First-principles data

amorphous In-Ga-Zn oxide (In:Ga:Zn = 1:3:6), O atom (bonded to 1 Ga and 2 Zn; 2.85 Å from the defect) at an O vacancy with one H 2.9 Å away (charge -1; as H on metal; the missing O was bonded to 1 Ga and 2 Zn; the metals nearest to the vacant site are Ga at 1.5 Å, Zn at 1.7 Å, Zn at 1.8 Å, Zn at 2.7 Å and Ga at 3.3 Å) by DFT (r2SCAN) (remark: not checked against measurements; a learned potential made the glass; metals trap two of the electrons, and in HSE06 such forms are almost never as stable as charge +1; without the cell's charged background, about 0.2 eV higher per unit of positive charge; with the core hole its sign may differ) -> initial-state O 1s binding-energy shift (relative to its element's mean in the defect-free film) -0.76 eV, initial-state O 1s binding-energy shift (relative to the same atom without the defect) 0.10 eV
O interstitial near the amorphous Al$_2$O$_3$/amorphous InGa$_3$Zn$_2$O$_8$ interface, in a-InGa$_3$Zn$_2$O$_8$, 5.8 Å from interface 1, bonded to 1 O when q = +2 and to 1 Ga + 2 In + 1 Zn when q = -2 by hybrid DFT (HSE06) (remark: one site in one model) -> net spin moment (charge state +2) 2 μB, length of the O atom's shortest bond, to O (charge state +2) 1.198 Å, intrinsic atomic orbital (IAO) charge of the O atom (charge state +2) 0.08 e, largest Hirshfeld spin of one atom, on O (charge state +2) 0.99 μB
gaseous Co(allyl)(CO), name: (allyl)(carbonyl)cobalt by G0W0@ωB97X-D3(BJ)//ωB97X-D3(BJ) (remark: not checked against measurements) -> binding energy of occupied level 19 (counted from the highest, with levels of like energy grouped) 18.5 eV, binding energy of occupied level 20 (counted from the highest, with levels of like energy grouped) 19.1 eV, binding energy of occupied level 21 (counted from the highest, with levels of like energy grouped) 21.5 eV, binding energy of occupied level 22 (counted from the highest, with levels of like energy grouped) 25.1 eV, binding energy of occupied level 23 (counted from the highest, with levels of like energy grouped) 35.0 eV
adsorbate-free Co (0001) facet, Ga atom (bonded to 3 C, and to 3 Co of the surface) of intact adsorbed GaEt3, adsorbate coverage of 1.19 per nm² by r2SCAN ΔSCF on r2SCAN+rVV10 geometries (remark: its lab check passed, but had no case like this; its calibration, in a metal, may not carry over; at best metastable, as a reacted form is lower) -> core-level Ga 2p3/2 binding energy (from the Fermi level, calibrated to one measured line) 1115.63 eV
the reactant complex of the gas-phase protolysis ReF6 + (CH3)3CNH2 → Re((CH3)3CNH)F5 + HF, doublet by ωB97M-V//ωB97X-D3(BJ) (remark: not checked against measurements; strong spin-orbit coupling is left out) -> enthalpy at 298 K relative to the separated reactants -74.7 kJ/mol
surface reaction C5H5* → cyclo[CCHCHCHCH]* + H* over Pt(111) by r2SCAN+rVV10//rev-vdW-DF2 (remark: the same calculation in rev-vdW-DF2 missed its lab check) -> activation barrier from the adsorbed reactant 1.30 eV
diamond (C), Cl at a substitutional site, overall spin moment 2 μB when the defect charge is +1, 3 μB when it is 0 by hybrid DFT (HSE06) (remark: the spin is unsure; the carrier changes its orbital on the way; from an extrapolated curve; such barriers missed their lab check, and real ones can be far lower) -> classical capture barrier from the configuration-coordinate curves (electron capture at charge +1) 1.21 eV, classical capture barrier from the configuration-coordinate curves (hole capture at charge 0) 1.34 eV
CHCHCHCC adsorbed on η2-CuAl(001) terminated by Al and Cu (axes b < c < a) by rev-vdW-DF2 (remark: this method missed its lab check; the surface itself rearranges) -> formation energy (against CH4(g) and H2(g)) 6.92 eV
amorphous oxide with a metal composition of In:Ga:Zn = 2:3:1, Ga atom (with a share of the trapped electrons; neighbours O at 1.81, 1.91 and 1.95 Å; nearest metal In at 2.57 Å; 3.46 Å from the defect) at interstitial H (charge -1; as a hydroxyl; nearest metals Ga at 2.3 Å, Zn at 2.5 Å, Zn at 2.8 Å, Ga at 2.9 Å and In at 2.9 Å) by DFT (r2SCAN) (remark: a learned potential made the glass; it may ionize in a larger cell; metals trap two of the electrons, and in HSE06 such forms are almost never as stable as charge +1) -> gain of s electrons in the atom's sphere (relative to the same atom without the defect) 0.09
gaseous Mo(NH3), name: amminemolybdenum by G0W0@ωB97X-D3(BJ)//ωB97X-D3(BJ) (remark: not checked against measurements; a ground state's spin is unsure) -> binding energy of occupied level 7 (counted from the highest, with levels of like energy grouped) 17.7 eV, binding energy of occupied level 8 (counted from the highest, with levels of like energy grouped) 28.8 eV
low-k OSG Si-O scission by OH⁻(aq) with N(CH$_3$)$_4$⁺(aq) (cluster model Si(OSiH$_3$)(CH$_3$)$_2$-OSiH$_3$), associative reaction path, 1 M etchant as a preformed complex, 3 added explicit waters by PBE0-D3(BJ)/SMD//B3LYP-D4 (remark: this method missed its lab check; the change with temperature is unreliable) -> log10 of the Eyring rate per bond in s⁻¹ (80 °C, 1 mol/L of preassociated etchant) 1.6
gaseous ScCl3(OMe2), name: trichloro(dimethyl ether)scandium by binary-encounter-Bethe (BEB) theory on G0W0 levels//ωB97X-D3(BJ) (remark: not checked against measurements) -> peak total electron-impact ionization cross section 21.3 Å², electron energy at the peak of the ionization cross section 72 eV